Computed values

r2SCAN meta-GGA run on Y7In2Se3 (yttrium indium selenide) [No. 12] (remark: doubtful: the cell and its end members may not have kept one structure) finished: formation energy referenced to the R-3m phases of In3Se and Y3Se = -315.2 meV per atom